Si DB backed by three O atoms near the Si₀.₇₅Ge₀.₂₅(001)/SiO₂ interface, Si₀.₇₅Ge₀.₂₅ strained to Si, 3.6 Å into the a-SiO₂ from interface 2 by HSE06 hybrid DFT (remark: one site in one model; one charge is only metastable; this method missed its lab check) → transition level above valence band of Si0.75Ge0.25 (+1/0) -0.17 eV, transition level below conduction band of Si0.75Ge0.25 (+1/0) 1.08 eV, transition level above valence band of amorphous SiO2 (+1/0) 4.01 eV, transition level below conduction band of amorphous SiO2 (+1/0) 3.47 eV, transition level above valence band of Si0.75Ge0.25 (0/-1) 1.60 eV, transition level below conduction band of Si0.75Ge0.25 (0/-1) -0.68 eV